Simulation summary

PBE run on Cr2 O1 Se1 (P-4m2), spins alternating (100) planes finished: net magnetic moment μ = 0.0 μ_B/atom
PBEsol run on VS2, sheet finished: net magnetic moment μ = 0.1 μ_B/atom
PBE run on Ge1 Ru6 Si2 (P-62m), on the lattice of Pt6GeSi2 finished: net magnetic moment μ = 0.2 μ_B/atom
PBE run on Fe2 Mn2 Ni5 Pt1 (P4mm), -0.5% uniaxial strain along [001] finished: net magnetic moment μ = 1.6 μ_B/atom